Task: estimate the PBE+D3(BJ) result for PtMoSe2Te2 (space group P3m1).
Answer: B0 47 GPa

Q: What does DFT (PBEsol) give for CdMgTe2 (space group No. 160) (ε_biax = -0.75% in the (0001) plane)?
A: The average volume per atom is 33.5 Å^3/atom.

Q: What does DFT (PBEsol) give for NbTa3O10 (space group No. 38) (ε_biax = -1.2% in the (001) plane) (remark: doubtful)?
A: The harmonic mean of the directional hole effective masses is 6.509 m₀.

Q: What does SevenNet-0 (machine-learned potential) give for TiSiO4 (space group No. 3) (uniaxial strain ∥ [010]: +2.25%)?
A: The energy difference ΔE with respect to the unstrained lattice is 1.714 meV atom⁻¹ and the σ (uniaxial, tension positive) is 1.479 GPa.